DFT results

crystal  space group  functional  rms Fermi velocity [10⁵ m/s]  a-axis plasma frequency [eV]  ωp (E ∥ b) [eV]  plasma frequency along the c axis [eV]
La₃MgAl₂  P-3m1  DFT-r2SCAN  2.68  2.05  2.05  1.79